Compound  Symmetry  System  Theory  Remark  Highest phonon wavenumber at q = 0 (without LO–TO splitting) [cm⁻¹]
Ca2MoO5  C2  at 6 GPa  HSE06 hybrid DFT  without LO-TO splitting  861